Computed values

tetragonal La2ThO3Te2 (P4/nmm) / r2SCAN meta-GGA / weighted surface energy γ̄ (Wulff shape): 0.20 J m⁻² / relative area of the most exposed facet family in the Wulff construction: 85 % / degree of flatness of the equilibrium particle shape: 10.73 / elongation of the Wulff polyhedron: 1 / sphericity Ψ of the equilibrium particle shape: 0.43
rhombohedral Ti4GeN3 (R-3m) / r2SCAN meta-GGA / weighted surface energy γ̄ (Wulff shape): 1.29 J m⁻² / relative area of the most exposed facet family in the Wulff construction: 98 % / degree of flatness of the equilibrium particle shape: 1 / elongation of the Wulff polyhedron: 1.14 / sphericity Ψ of the equilibrium particle shape: 0.81 / energy of formation of a 5 nm nanocrystal: -1.454 eV atom⁻¹
Zr5PtSb3 (P63/mcm) / r2SCAN meta-GGA / weighted surface energy γ̄ (Wulff shape): 1.27 J m⁻² / relative area of the most exposed facet family in the Wulff construction: 57 % / degree of flatness of the equilibrium particle shape: 1 / elongation of the Wulff polyhedron: 1.18 / sphericity Ψ of the equilibrium particle shape: 0.93 / energy of formation of a 5 nm nanocrystal: -0.697 eV atom⁻¹
rhombohedral LaHf2NbN4 (R-3m) / r2SCAN meta-GGA / weighted surface energy γ̄ (Wulff shape): 1.31 J m⁻² / degree of flatness of the equilibrium particle shape: 1.02 / elongation of the Wulff polyhedron: 1 / sphericity Ψ of the equilibrium particle shape: 0.84 / energy of formation of a 5 nm nanocrystal: -1.504 eV atom⁻¹
rhombohedral NpB6O12 (R-3) / r2SCAN meta-GGA (remark: with most of the surface rearranged) / weighted surface energy γ̄ (Wulff shape): 0.42 J m⁻² / relative area of the most exposed facet family in the Wulff construction: 52 % / degree of flatness of the equilibrium particle shape: 1.04 / elongation of the Wulff polyhedron: 1 / sphericity Ψ of the equilibrium particle shape: 0.90 / energy of formation of a 5 nm nanocrystal: -2.525 eV atom⁻¹
orthorhombic BaCa5YBi2AlO6 (Cmcm) / r2SCAN meta-GGA / weighted surface energy γ̄ (Wulff shape): 0.60 J m⁻² / relative area of the most exposed facet family in the Wulff construction: 52 % / degree of flatness of the equilibrium particle shape: 2.74 / elongation of the Wulff polyhedron: 1.07 / sphericity Ψ of the equilibrium particle shape: 0.78 / energy of formation of a 5 nm nanocrystal: -2.545 eV atom⁻¹
monoclinic V7S12 (C2/m) / r2SCAN meta-GGA / weighted surface energy γ̄ (Wulff shape): 0.25 J m⁻² / relative area of the most exposed facet family in the Wulff construction: 47 % / degree of flatness of the equilibrium particle shape: 1.73 / elongation of the Wulff polyhedron: 1.49 / sphericity Ψ of the equilibrium particle shape: 0.80 / energy of formation of a 5 nm nanocrystal: -1.065 eV atom⁻¹
Ti6C5Sb (P-3m1) / r2SCAN meta-GGA / weighted surface energy γ̄ (Wulff shape): 1.08 J m⁻² / relative area of the most exposed facet family in the Wulff construction: 50 % / degree of flatness of the equilibrium particle shape: 2.66 / elongation of the Wulff polyhedron: 1 / sphericity Ψ of the equilibrium particle shape: 0.75 / energy of formation of a 5 nm nanocrystal: -0.764 eV atom⁻¹
defect chalcopyrite cadmium indium telluride / r²SCAN+rVV10 / weighted surface energy γ̄ (Wulff shape): 0.49 J m⁻² / degree of flatness of the equilibrium particle shape: 1 / elongation of the Wulff polyhedron: 1.07 / sphericity Ψ of the equilibrium particle shape: 0.95 / energy of formation of a 5 nm nanocrystal: -0.338 eV atom⁻¹
rutile hafnium dioxide / r2SCAN meta-GGA / weighted surface energy γ̄ (Wulff shape): 1.48 J m⁻² / relative area of the most exposed facet family in the Wulff construction: 42 % / degree of flatness of the equilibrium particle shape: 1 / elongation of the Wulff polyhedron: 1.28 / sphericity Ψ of the equilibrium particle shape: 0.92 / energy of formation of a 5 nm nanocrystal: -3.611 eV atom⁻¹
Ga2O3 (Pnma) / DFT (PBEsol) / weighted surface energy γ̄ (Wulff shape): 0.84 J m⁻² / relative area of the most exposed facet family in the Wulff construction: 48 % / degree of flatness of the equilibrium particle shape: 1.72 / elongation of the Wulff polyhedron: 1.08 / sphericity Ψ of the equilibrium particle shape: 0.79 / energy of formation of a 5 nm nanocrystal: -1.846 eV atom⁻¹
hexagonal Ca2Hg3CdO6 (P63/mcm) / r2SCAN meta-GGA / weighted surface energy γ̄ (Wulff shape): 0.62 J m⁻² / relative area of the most exposed facet family in the Wulff construction: 57 % / degree of flatness of the equilibrium particle shape: 1 / elongation of the Wulff polyhedron: 2.71 / sphericity Ψ of the equilibrium particle shape: 0.81 / energy of formation of a 5 nm nanocrystal: -1.465 eV atom⁻¹